monoclinic Ni₃Sn₄(1 1 0) (No. 12), 11.6 Å film / r²SCAN / work function φ: 4.51 eV
trigonal CoNi₂Si₆(10-10) (No. 164), 13.2 Å film / DFT-LDA / work function φ: 4.90 eV
CoNi4 (C2/m), (001) surface, 15.7 Å film / r²SCAN / work function φ: 4.55 eV
tetragonal WGe₂ (tungsten digermanide) (No. 139), (0 0 1) face, 4.1 Å film / PW91 / work function φ: 4.55 eV
monoclinic Bi₄PO₄Cl(0 1 0) (No. 12), 5.8 Å film / GGA-PBE (remark: doubtful) / work function φ: 3.59 eV
hexagonal WSTe (No. 186), 2D form, 5 layers / optB88-vdW (remark: doubtful) / work function φ: 3.22 eV
Pt2Ni3Cu (P2/m), (001) surface, 6.2 Å film / GGA-PBEsol / work function φ: 5.40 eV
NaYAgIn (P4mm), (110) surface, 7.7 Å film / r²SCAN / work function φ: 3.37 eV